DFT results

amorphous SiO2 surface with OH at an areal density of 4.1 nm⁻², C atom (in C2H2; bonded to H and C, and to Si of the surface) of reacted C2H2 (inserted into a surface Si-O bond), coverage 0.69 per nm² | PBEsol ΔSCF on r2SCAN+rVV10 geometries (remark: not checked against measurements; one small patch, and a learned potential made the glass; the surface is metastable, as it has a lower form; other products may be lower) | C 1s core-level shift (CLS) referenced to the C with H and C as bonded neighbors in isolated gas-phase C2H2: -1.46 eV
clean Ru(0001), C atom (in C2H5; bonded to 2 H and C, and to 3 Ru of the surface) of reacted GaEt3 (split into C2H5Ga (on Ru) and 2 × C2H5 (on Ru)), coverage 0.99 per nm² | RPBE ΔSCF on r2SCAN+rVV10 geometries (remark: not checked against measurements; other products may be lower) | core-level C 1s binding-energy shift (relative to C bonded to 2 H, C and Ga in gaseous GaEt3, after adding the adsorbate-free surface's work function): -0.07 eV